Simulation summary

1. Pd₂CsH (Fd3̄m): rSCAN (remark: doubtful: it includes the strain energy of another functional's geometry) formation energy from the elements -0.18 eV per atom
2. Rb₂SeBr₄ (I4/mmm): LDA formation energy from the elements -1.39 eV per atom
3. SnY₂S₄ (C2/m): PBEsol formation energy from the elements -1.62 eV per atom
4. Al₃Ga₂InN₆ (P3m1): LDA (remark: doubtful: it includes the strain energy of another functional's geometry) formation energy from the elements -1.11 eV per atom
5. RbLi₂PSe₂S₂ (Fmm2): vdW-DF-C09 formation energy from the elements -1.01 eV per atom
6. In5SnBi3Te (P1): HSE06 formation energy from the elements -0.12 eV per atom
7. InGaAl2P4 (Amm2): r²SCAN formation energy from the elements -0.58 eV per atom
8. Al₄P₃N (P4̄3m): r²SCAN formation energy from the elements -0.77 eV per atom
9. AgY₂Mg (Fm3̄m): PBEsol formation energy from the elements -0.17 eV per atom
10. GaBr2 (C2/m): TM (remark: doubtful: it includes the strain energy of another functional's geometry) formation energy from the elements -0.89 eV per atom
11. Ni₃MgB (Pm3̄m): PBEsol formation energy from the elements -0.27 eV per atom
12. Pb2CdSnTe4 (P4mm): PET-OMAD-S (machine-learned potential) formation energy from the elements -0.31 eV per atom